germanium, substitutional Mg, at the measured lattice, charge -1, spin 1/2, about Cs symmetry, nucleus: Mg with 4 Ge at 2.51 to 2.57 Å, part of the defect, 2.57 Å from the atom with the most spin by DD-PBE0 on HSE06 geometries (remark: not fully relaxed; probably depends on the cell's size; sensitive to the k-mesh; the isotropic part lacks core polarization) -> A_iso(²⁵Mg) 0.52 MHz, b(²⁵Mg) = (A∥ − a)/2 -1.62 MHz
aluminum nitride, defect pair of Ge substituting for Al and C substituting for N, charge -1, spin 1/2, about Cs symmetry, nucleus: Ge with 1 C at 1.91 Å and 3 N at 2.02 to 2.05 Å, part of the defect and with the most spin by DFT-HSE06 (remark: this charge is never the stable one) -> germanium-73 quadrupole coupling constant (QCC) 92.6 MHz, asymmetry parameter of the electric-field-gradient (EFG) tensor 0.10, spin density integrated over the atom's Voronoi cell 0.287 electrons, s-orbital spin population in the atom's PAW sphere 0.135 electrons, spin-up minus spin-down p occupation in the atom's PAW sphere 0.061 electrons, d-orbital spin population in the atom's PAW sphere 0.008 electrons
reaction Ir(cod)(Cp)* → Ir(cod)* + (Cp)* on Ir(211), cod: 1,5-cyclooctadiene by harmonic transition-state theory on RPBE//rev-vdW-DF2 (remark: an adsorbate's ring lies on the surface, and has nearly left its metal; the path may rise further; only an estimate, as no saddle converged) -> log10(k_1/s⁻¹), forward step, T = 200 °C -0.1, log10(k_1/s⁻¹), forward step, T = 300 °C 2.1, log10(k_1/s⁻¹), forward step, T = 400 °C 3.7
polar orthorhombic (Pca21) Hf0.5Zr0.5O2 with Mg on 6.25% of the cation sites and compensating vacancies on 3.12% of the O sites, (001) film at -2% biaxial strain, one quasi-random Hf15Zr15Mg2O62 cell, uniform polarization reversal through the tetragonal structure by DFT-PBEsol (remark: not checked against measurements) -> ferroelectric switching energy barrier 27.8 meV per formula unit, total energy change on polarization reversal with the dopant configuration frozen 9.9 meV per formula unit, P_s = ΔP/2 along the c axis 50.0 μC cm⁻²
ordered Hf₀.₅Zr₀.₅O₂ (Pc, #7), defect pair of a vacancy on the O sublattice and Ga substituting for Hf, on the O site with 2 Hf + 1 Zr neighbours at a mean 2.11 Å, net spin 1 μB at charge 0 and 0 μB at charge -1 by HISS (remark: one charge is never the lowest (negative U); such values missed their lab check) -> Franck–Condon shift d_FC in charge state 0, from the geometry of charge state -1 1.86 eV, Franck–Condon shift d_FC in charge state -1, from the geometry of charge state 0 1.70 eV
reaction Cu(dmap)2* → Cu(dmap)* + dmap* on Al-terminated θ-CuAl2(001) precovered with 5.5 C2H5 per nm², 1.83 nm² cell, dmap: 1-dimethylamino-2-propoxide by optB88-vdW//rev-vdW-DF2 (remark: the same calculation in rev-vdW-DF2 missed its lab check on clean surfaces' barriers; the surface itself rearranges; the layer rearranges into a higher form than its reference, and a lower one may exist; any barrier to entering the layer is left out) -> E_TS − E(gas-phase reactant) -0.76 eV
bare Co(0001), reaction SiCl4 → SiCl3* + Cl* (dissociative adsorption), 0.84 nm² cell by RPBE//r2SCAN+rVV10 (remark: r2SCAN+rVV10 missed its lab check on barriers) -> forward reaction barrier from the adsorbed state 0.99 eV, energy of the transition state above the separated reactants 1.42 eV, overall energy barrier (largest rise from any state to a later one) 1.42 eV
bare CoSi2(111), ending in a Si-Co-Si trilayer, C atom (in C8H21N2Si; bonded to 2 H, N and C; one of 4 alike) of reacted SiH2(NEt2)2 (split into C8H21N2Si (on Co and Si) and H (on Co)), coverage 0.91 per nm² by PBEsol ΔSCF on r2SCAN+rVV10 geometries (remark: not checked against measurements; other products may be lower) -> core-level C 1s binding-energy shift (relative to C bonded to 2 H, N and C in gaseous SiH2(NEt2)2, after adding the adsorbate-free surface's work function) -0.02 eV
gas-phase reaction of (1,3-butadiene)(cyclopentadienyl)rhodium with CH₃SH to form Rh(CH₂CHCHCH₂)(CH₃S) and cyclopentadiene by transition-state theory with Eckart tunneling on r2SCAN-D4//ωB97X-D3(BJ) (remark: the same calculation in ωB97M-V missed its lab check on rates; part of the path wasn't followed, so the barrier may be higher) -> common logarithm of the high-pressure limiting rate coefficient in cm³ molecule⁻¹ s⁻¹ at 100 °C -25.3, common logarithm of the high-pressure limiting rate coefficient in cm³ molecule⁻¹ s⁻¹ at 200 °C -22.2, common logarithm of the high-pressure limiting rate coefficient in cm³ molecule⁻¹ s⁻¹ at 300 °C -20.7, common logarithm of the high-pressure limiting rate coefficient in cm³ molecule⁻¹ s⁻¹ at 400 °C -19.7
CO adsorbed on fluorinated hexagonal La2O3(0001), with 15.0 F per nm², coverage 0.83 per nm², intact by RPBE-D3//r2SCAN+rVV10 (remark: not checked against measurements; one of several forms of this termination; the surface is metastable, as it has a lower form) -> electronic adsorption energy ΔE_ads, exothermic negative -0.22 eV
adsorbate-free (101̄0) surface of wurtzite-type ZnO, reaction ZrCp(NMe2)3 → Zr(C5H5)(NMe2)2* + NMe2* (dissociative adsorption), 1.34 nm² cell by rev-vdW-DF2//r2SCAN+rVV10 (remark: r2SCAN+rVV10 missed its lab check on barriers; a higher saddle may lie on the way; a lower path may exist; crowded by its periodic images; the saddle covers only a later part of the step) -> forward reaction barrier from the adsorbed state 0.78 eV, energy of the transition state above the separated reactants -1.81 eV
non-polar orthorhombic (Pbcn) HfO2 with La on 6.25% of the cation sites and compensating vacancies on 1.56% of the O sites, with the dopants filling adjacent cation planes in turn, normal to the polar phase's b axis, stress-free, Hf30La2O63 cell by HSE06 on r2SCAN+rVV10 geometries (remark: not checked against measurements) -> energy relative to the polar orthorhombic Pca2_1 phase 15.2 meV per formula unit
the reaction ScCp2* → Sc(Cp)* + (Cp)* on Sc/Si-terminated ScSi(010) (axes c < a < b) by harmonic transition-state theory on RPBE//rev-vdW-DF2 (remark: DFT didn't follow the whole path) -> log10(k_1/s⁻¹), forward step, T = 200 °C 2.9, log10(k_1/s⁻¹), forward step, T = 300 °C 4.9, log10(k_1/s⁻¹), forward step, T = 400 °C 6.2, base-10 logarithm of the per-site reverse rate constant in s⁻¹ at 300 °C and unit coverages 9.2
antipolar orthorhombic (Pbca) ZrO2 with uncompensated vacancies on 1.56% of the O sites, clamped to the polar phase's (001) plane at +2% biaxial strain, in its own lowest orientation, Zr32O63 cell by HSE06 on r2SCAN+rVV10 geometries (remark: not checked against measurements) -> calculated electronic band gap (counting any defect levels) 2.17 eV
In-Ga-Zn oxide (amorphous, 4:1:1 metal atomic ratio), O atom (bonded to 1 In and 2 Zn; 3.82 Å from the defect) at interstitial H (charge +1; as a hydroxyl; nearest metals In at 2.5 Å, In at 2.5 Å, In at 2.8 Å, In at 3.0 Å and In at 3.3 Å) by DFT-r2SCAN (remark: not checked against measurements; a learned potential made the glass; without the cell's charged background, about 0.2 eV higher per unit of positive charge; with the core hole its sign may differ) -> initial-state ΔBE(O 1s) vs. the O mean in the defect-free film -0.64 eV, initial-state chemical shift of the O 1s XPS binding energy from the same atom's defect-free value 0.10 eV
magnesium aluminum oxide spinel, Ca substituting for Mg, with the pure elements as reservoirs by r2SCAN with HSE06 band edges (remark: not checked against measurements) -> formation energy (E_F = E_g/2) 0.72 eV, most stable charge state with the Fermi level at midgap 0.00 e
tetragonal rutile stannic oxide, Sc substituting for Sn, charge 0, spin 1/2, about Cs symmetry, nucleus: Sn with 6 O at 2.06 to 2.08 Å, 4.8 Å from the atom with the most spin, mean of 2 alike by PBEsol on HSE06 geometries -> spin density integrated over the atom's Voronoi cell -0.001 electrons
monoclinic HfO₂(1̄11) hydroxylated to 2.3 bridged and 2.3 terminal OH groups/nm², W atom (in C10H24N3W; bonded to 3 N, and to 2 O of the surface) of the adsorbed product of the step O-H* + W(NtBu)2(NMe2)2 → O-W(NtBu)2(NMe2)* + HNMe2, coverage 0.76 per nm² by PBEsol ΔSCF on r2SCAN+rVV10 geometries (remark: its lab check passed, but had no case like this; its calibration, in a metal, may not carry over; the product may have lower forms; less sure for a transition metal in a compound) -> W 4f7/2 binding energy (referenced to the vacuum level of the adsorbate-free surface, calibrated to one measured line) 38.39 eV
low-density a-InGaZnO₄ model with ρ = 4.75 g·cm⁻³, O atom (bonded to 1 In, 2 Ga and 1 Zn; 2.88 Å from the defect) at an O vacancy with one H 4.1 Å away (charge +1; as H on metal; the missing O was bonded to 2 Ga and 1 Zn; the metals nearest to the vacant site are Zn at 2.0 Å, Ga at 2.5 Å, Ga at 3.3 Å, In at 3.6 Å and In at 3.7 Å) by DFT-r2SCAN (remark: such values missed their lab check; a learned potential made the glass; includes a lasting rearrangement of the glass) -> ¹⁷O quadrupolar coupling constant C_Q 1.15 MHz, EFG tensor asymmetry 0.16
hydroxylated α-cristobalite SiO₂(101) (single silanols, 4.9 OH/nm²), band of the Hf-O stretch of OH bonded to Ga and Hf (mixed with the skeletal bend at Ga bonded to two C and two O; one mode per cell) at the reacting site after the step Hf-O-H* + GaMe3 → Hf-O-GaMe2* + CH4 (earlier: HfCl4 binds at O-H and loses Cl as HCl, then H2O replaces the grafted group's Cl with OH, releasing HCl (three times)), 1.6 nm² cell by DFT-PBEsol (remark: not checked against measurements; the product may have lower forms) -> infrared intensity I_⊥ (per cell, field perpendicular to the surface plane) 5.5 km/mol
amorphous In-Zn mixed oxide with a molar In-to-Zn ratio of 1:3, O atom (bonded to 1 In and 3 Zn; 3.44 Å from the defect) at interstitial H (charge -1; as a hydroxyl; nearest metals Zn at 2.3 Å, Zn at 2.4 Å, Zn at 2.5 Å, Zn at 2.5 Å and Zn at 2.5 Å) by HSE06 on r2SCAN geometries (remark: such values missed their lab check; a learned potential made the glass; it may ionize in a larger cell; metals trap two of the electrons, and in HSE06 such forms are almost never as stable as charge +1) -> ¹⁷O quadrupolar coupling constant C_Q -3.92 MHz
BP (F-43m), P on B's site at the P core of the 30° Shockley partial, Burgers vector 1/6⟨112⟩, line along ⟨110⟩, glide plane (111), core structure: glide set, with its core atoms paired along the line, one defect per 12.8 Å of line by dielectric-dependent r2SCAN hybrid on r2SCAN geometries (remark: the same calculation in r2SCAN missed its lab check in Si) -> defect–dislocation interaction energy at E_F = E_g/2 above the VBM, attraction counted as positive, charge 0 at the core and +2 in bulk 0.94 eV
C_i near SiO₂/4H-SiC on the polar (0001) and (0001̄) faces (model 3), 1.9 Å into the 4H-SiC from interface 1, the Si face, (0001), of 4H-SiC against SiO2, bonded to 1 C + 2 Si at charge +2, bonded to 4 Si at charge -2 by DFT-HSE06 (remark: one site in one model; the defect moves or rebonds away from this site; its depth differs with its charge; this method missed its lab check; includes rebonding) -> Franck–Condon level for -2 → -1 above the valence band top of 4H-SiC 2.09 eV, reorganization energy in the final charge state, q = -2 → -1 0.89 eV, ΔQ between the relaxed geometries of charge states -1 and -2 2.8 amu^½ Å
aqueous [As(H2SiO4)(OH)2]⁻, trigonal pyramidal, singlet, ligand bound by 1 O, protonated at O ×2; ligand, in any protonation state: silicate by ωB97M-V/SMD//B3LYP-D4 with no outer waters -> HOMO energy level (E_HOMO) -9.576 eV, lowest virtual orbital energy ε_L (possibly a diffuse state) 0.851 eV, Gibbs energy of solvation in a continuum solvent -318.0 kJ/mol, dipole moment about the center of mass 9.81 D